Computed values

[r2SCAN+rVV10] amorphous SiO2 surface at a coverage of 4.1 OH per nm², O atom (in a molecule with no bond to the surface; bonded to C and Si) of intact adsorbed SiPh(OMe)3, adsorbed at a surface density of 0.69 × 10¹⁴ per cm² (remark: one small patch, and a learned potential made the glass; the surface is metastable, as it has a lower form): bond length O-C = 1.43 Å, bond length O-Si = 1.62 Å, height above the adsorbate-free surface's top heavy atom = 2.5 Å